Calculated properties

low-density a-InGaZnO4 model with ρ = 5.24 g·cm⁻³, Zn atom (bonded to 5 O at 1.99 to 2.15 Å), quenched sample no. 5, free of defects; HSE06 on r2SCAN geometries (remark: such values missed their lab check; a learned potential made the glass); QCC C_Q for Zn-67 13.5 MHz
In-Ga-Zn oxide (amorphous, 5:1:6 metal atomic ratio), Zn atom (bonded to 4 O; 3.05 Å from the defect) at interstitial H (charge +1; as a hydroxyl; nearest metals Zn at 2.5 Å, In at 2.5 Å, Ga at 2.6 Å, Zn at 2.7 Å and Zn at 3.0 Å); HSE06 on r2SCAN geometries (remark: such values missed their lab check; a learned potential made the glass; includes a lasting rearrangement of the glass); QCC C_Q for Zn-67 14.9 MHz
amorphous In-Ga-Zn oxide (In:Ga:Zn = 1:3:6), Zn atom (bonded to 4 O at 1.88 to 2.12 Å), defect-free, quenched sample 2; r2SCAN with semicore states (remark: such values missed their lab check; a learned potential made the glass; the sign means little, as η is near 1); QCC C_Q for Zn-67 28.3 MHz
amorphous ternary oxide containing indium and zinc in a mole ratio of 1 to 3, Zn atom (bonded to 4 O; 3.46 Å from the defect) at an O vacancy (charge 0; the missing O was bonded to 2 In and 2 Zn; nearest metals Zn at 1.6 Å, In at 2.0 Å, Zn at 2.2 Å, In at 2.6 Å and Zn at 2.7 Å); HSE06 on r2SCAN geometries (remark: such values missed their lab check; a learned potential made the glass; it may ionize in a larger cell); QCC C_Q for Zn-67 20.9 MHz
amorphous In-Ga-Zn oxide (In:Ga:Zn = 4:2:3), Zn atom (bonded to 4 O; 3.16 Å from the defect) at interstitial H (charge +1; as a hydroxyl; nearest metals Zn at 2.3 Å, Zn at 2.6 Å, Zn at 2.7 Å, In at 2.8 Å and In at 2.8 Å); r²SCAN (remark: such values missed their lab check; a learned potential made the glass); QCC C_Q for Zn-67 21.3 MHz; asymmetry parameter η of the electric field gradient tensor 0.61
In-Ga-Zn oxide (amorphous, 1:1:2 metal atomic ratio), Zn atom (bonded to 5 O; 3.41 Å from the defect) at an O vacancy (charge 0; the missing O was bonded to 2 In and 2 Zn; nearest metals Zn at 1.7 Å, In at 2.2 Å, In at 2.6 Å, Zn at 3.0 Å and Ga at 3.1 Å); LAK on r2SCAN geometries (remark: such values missed their lab check; a learned potential made the glass); QCC C_Q for Zn-67 30.2 MHz
amorphous ternary oxide containing gallium and zinc in a mole ratio of 1 to 2, Zn atom (bonded to 4 O at 1.93 to 2.18 Å), quenched sample no. 2, free of defects; r²SCAN (remark: such values missed their lab check; a learned potential made the glass); QCC C_Q for Zn-67 24.8 MHz; asymmetry parameter η of the electric field gradient tensor 0.39
amorphous In-Ga-Zn oxide (In:Ga:Zn = 1:1:4), Zn atom (bonded to 4 O; to 5 O without the defect; 3.80 Å from the defect) at an O vacancy (charge 0; the missing O was bonded to 2 Ga and 1 Zn; nearest metals Ga at 1.4 Å, Ga at 1.6 Å, Zn at 1.7 Å, Ga at 3.1 Å and Ga at 3.5 Å); LAK on r2SCAN geometries (remark: such values missed their lab check; a learned potential made the glass); QCC C_Q for Zn-67 -8.5 MHz